Calculated properties

| crystal | method | shortest bond from adsorbate N to surface Al [Å] | C-H bond length within the adsorbate [Å] | C-N bond length within the adsorbate [Å] | N-H bond length within the adsorbate [Å] |
|---|---|---|---|---|---|
| adsorbed CH3NH2 on the Al-terminated ZrAl3(110) slab in the D0₂₃ structure | rev-vdW-DF2 | 2.07 | 1.10 | 1.49 | 1.03 |